We ran HSE06+D3 on CsZnInAs2 in I-4m2 and found that its total magnetic moment per atom is 0.00 μB/atom.
We ran r2SCAN on Cs₄CdGa₁₂Sb₆P₄ in R3̄ and found that its total magnetic moment per atom is 0.00 μB/atom.
When CdZn₂TeIBr₃ in P3m1 is calculated with r2SCAN, the total magnetic moment per atom is 0.00 μB/atom.
We ran r2SCAN on NaAu in Fm3̄m and found that its total magnetic moment per atom is 0.00 μB/atom.
When LaNiH₄ in Cmcm is calculated with r2SCAN, the total magnetic moment per atom is 0.00 μB/atom.
When Bi₂O₂Te in C2/m is calculated with r2SCAN, the total magnetic moment per atom is 0.00 μB/atom.
When α-MnTe is calculated with r2SCAN, the total magnetic moment per atom is 0.00 μB/atom.
When SrCa(O₂)₂ in C2 is calculated with r2SCAN+rVV10, the total magnetic moment per atom is 0.00 μB/atom.